With r2SCAN+U, we obtain for CoFeAlO4 (P4_122) (at a temperature of 600 K) a frequency below which heat is carried (50%) of 76 cm-1 and a frequency below which heat is carried (90%) of 134 cm-1. With r2SCAN+rVV10 and r2SCAN, we obtain for Sr3Se2S (P-3m1) a mean longitudinal polar phonon of 29 meV.